{"formula": "monoclinic ZrHf4Se10", "sg": "#12", "xc": "r²SCAN+D3(BJ)", "lattice parameter a [Å]": 13.98, "b [Å]": 3.757, "lattice parameter c [Å]": 14.39, "density [g/cc]": 7.012, "mean nearest-neighbor separation [Å]": 2.662, "β (conventional cell) [degrees]": 92.22}